| crystal | space group | theory | elastic shear modulus [GPa] | elastic modulus [GPa] |
|---|---|---|---|---|
| Ga3Ni2Sr3 | C2/m, no. 12 | DFT (r2SCAN) | 24 | 60 |
| Au3Zr2 | P4/nmm, no. 129 | DFT (r2SCAN) | 55 | 147 |